r2SCAN meta-GGA run on hexagonal Ti2PdP2 (space group P63/mmc) finished: product of resistivity and electron mean free path along the least favourable axis = 34.3 ×10⁻¹⁶ Ω m²